Computed values

At the r2SCAN meta-GGA level, a Zn atom (bonded to 4 O; to 5 O without the defect; 2.11 Å from the defect) at an O vacancy (charge +2; the missing O was bonded to 1 In, 1 Ga and 2 Zn; nearest metals Zn at 2.1 Å, Zn at 2.1 Å, In at 2.4 Å, Ga at 2.6 Å and In at 3.0 Å) in amorphous indium gallium zinc oxide with an atomic ratio of In:Ga:Zn = 2:1:3 (remark: such values missed their lab check; a learned potential made the glass) shows a ⁶⁷Zn quadrupole coupling constant (C_Q) of -25.4 MHz and a quadrupolar asymmetry parameter ηQ of 0.57.

At the r2SCAN meta-GGA level, a Zn atom (bonded to 4 O; 2.99 Å from the defect) at interstitial H (charge -1; as a hydroxyl; nearest metals Ga at 2.4 Å, Zn at 2.5 Å, Zn at 2.5 Å, Zn at 2.6 Å and Zn at 3.0 Å) in amorphous ternary oxide containing gallium and zinc in a mole ratio of 1 to 2 (remark: such values missed their lab check; a learned potential made the glass; it may ionize in a larger cell; metals trap two of the electrons, and in HSE06 such forms are almost never as stable as charge +1) shows a ⁶⁷Zn quadrupole coupling constant (C_Q) of -16.0 MHz and a quadrupolar asymmetry parameter ηQ of 0.29.

At the HSE06 on r2SCAN geometries level, a Zn atom (bonded to 4 O; to 3 O without the defect; 3.60 Å from the defect) at interstitial H (charge -1; as H on metal; nearest metals Ga at 1.6 Å, Zn at 2.1 Å, Zn at 3.0 Å, In at 3.2 Å and Zn at 3.3 Å) in amorphous In-Ga-Zn oxide (In:Ga:Zn = 1:1:2) (remark: such values missed their lab check; a learned potential made the glass; usually not the lowest form at this charge; includes a lasting rearrangement of the glass; the sign means little, as η is near 1) shows a ⁶⁷Zn quadrupole coupling constant (C_Q) of 23.1 MHz.

At the HSE06 on r2SCAN geometries level, a Zn atom (bonded to 4 O; 1.80 Å from the defect) at an O vacancy (charge +2; the missing O was bonded to 2 In and 2 Zn; nearest metals Zn at 1.8 Å, Zn at 2.1 Å, In at 2.3 Å, In at 2.7 Å and Ga at 3.3 Å) in amorphous In-Ga-Zn oxide (In:Ga:Zn = 2:1:1) (remark: such values missed their lab check; a learned potential made the glass; includes a lasting rearrangement of the glass) shows a ⁶⁷Zn quadrupole coupling constant (C_Q) of -30.1 MHz.

At the r2SCAN meta-GGA level, a Zn atom (bonded to 4 O; 3.72 Å from the defect) at an O vacancy holding one H (charge -1; as H on metal; the missing O was bonded to 1 Ga and 3 Zn; nearest metals Zn at 2.0 Å, Ga at 2.2 Å, Zn at 2.5 Å, Zn at 2.5 Å and Zn at 2.7 Å) in low-density a-InGaZnO4 (ρ = 5.53 g/cm³) (remark: such values missed their lab check; a learned potential made the glass; it may ionize in a larger cell; metals trap two of the electrons, and in HSE06 such forms are almost never as stable as charge +1) shows a ⁶⁷Zn quadrupole coupling constant (C_Q) of 25.0 MHz and a quadrupolar asymmetry parameter ηQ of 0.65.

At the r2SCAN meta-GGA level, a Zn atom (bonded to 4 O; 2.45 Å from the defect) at interstitial H (charge +1; as a hydroxyl; nearest metals Zn at 2.4 Å, Zn at 2.5 Å, Zn at 2.5 Å, Zn at 2.5 Å and In at 2.6 Å) in amorphous ternary oxide containing indium and zinc in a mole ratio of 1 to 3 (remark: such values missed their lab check; a learned potential made the glass) shows a ⁶⁷Zn quadrupole coupling constant (C_Q) of 15.5 MHz and a quadrupolar asymmetry parameter ηQ of 0.80.

According to r2SCAN meta-GGA, a Zn atom (with a share of the trapped electrons; neighbours O at 1.93, 2.05 and 2.06 Å; nearest metal Zn at 2.50 Å; 3.02 Å from the defect) at interstitial H (charge -1; as a hydroxyl; nearest metals Ga at 2.3 Å, Zn at 2.4 Å, Zn at 2.5 Å, Zn at 2.6 Å and Zn at 2.6 Å) in amorphous In-Ga-Zn oxide (In:Ga:Zn = 1:3:6) (remark: such values missed their lab check; a learned potential made the glass; metals trap two of the electrons, and in HSE06 such forms are almost never as stable as charge +1; includes a lasting rearrangement of the glass) has a ⁶⁷Zn quadrupole coupling constant (C_Q) of 13.5 MHz and a quadrupolar asymmetry parameter ηQ of 0.39.

According to HSE06 on r2SCAN geometries, a Zn atom (neighbours O at 1.85, 1.90 and 1.93 Å; nearest metal Ga at 3.11 Å; 2.38 Å from the defect) at interstitial H (charge +1; as a hydroxyl; nearest metals Zn at 2.4 Å, Ga at 2.4 Å, In at 2.7 Å, Zn at 3.1 Å and In at 3.1 Å) in amorphous indium gallium zinc oxide with an atomic ratio of In:Ga:Zn = 1:3:2 (remark: such values missed their lab check; a learned potential made the glass) has a ⁶⁷Zn quadrupole coupling constant (C_Q) of 52.5 MHz and a quadrupolar asymmetry parameter ηQ of 0.38.

At the HSE06 on r2SCAN geometries level, a Zn atom (bonded to 4 O; 3.15 Å from the defect) at an O vacancy holding one H (charge -1; as H on metal; the missing O was bonded to 1 In, 1 Ga and 1 Zn; nearest metals In at 1.7 Å, In at 2.0 Å, In at 2.3 Å, Zn at 2.3 Å and Zn at 3.7 Å) in amorphous indium gallium zinc oxide with an atomic ratio of In:Ga:Zn = 5:1:6 (remark: such values missed their lab check; a learned potential made the glass; the structure isn't a minimum in HSE06; metals trap two of the electrons, and in HSE06 such forms are almost never as stable as charge +1) shows a ⁶⁷Zn quadrupole coupling constant (C_Q) of 42.3 MHz.

According to HSE06 on r2SCAN geometries, a Zn atom (bonded to 4 O; 3.27 Å from the defect) at an O vacancy (charge 0; the missing O was bonded to 2 In and 1 Zn; nearest metals In at 1.4 Å, In at 2.1 Å, Zn at 2.2 Å, In at 3.2 Å and Zn at 3.3 Å) in amorphous In-Ga-Zn oxide (In:Ga:Zn = 5:1:3) (remark: such values missed their lab check; a learned potential made the glass) has a ⁶⁷Zn quadrupole coupling constant (C_Q) of -19.1 MHz.

According to r2SCAN meta-GGA, a Zn atom (bonded to 4 O at 1.92 to 1.99 Å) in amorphous indium gallium zinc oxide with an atomic ratio of In:Ga:Zn = 1:1:4 (defect-free, quenched sample 4) (remark: such values missed their lab check; a learned potential made the glass) has a ⁶⁷Zn quadrupole coupling constant (C_Q) of -19.2 MHz and a quadrupolar asymmetry parameter ηQ of 0.23.

At the r2SCAN meta-GGA level, a Zn atom (bonded to 4 O; 3.40 Å from the defect) at an O vacancy (charge 0; the missing O was bonded to 1 In and 3 Zn; nearest metals In at 1.7 Å, Zn at 2.0 Å, Zn at 2.3 Å, Zn at 2.5 Å and Zn at 3.4 Å) in amorphous indium gallium zinc oxide with an atomic ratio of In:Ga:Zn = 3:1:2 (remark: such values missed their lab check; a learned potential made the glass; it may ionize in a larger cell) shows a ⁶⁷Zn quadrupole coupling constant (C_Q) of 26.2 MHz and a quadrupolar asymmetry parameter ηQ of 0.24.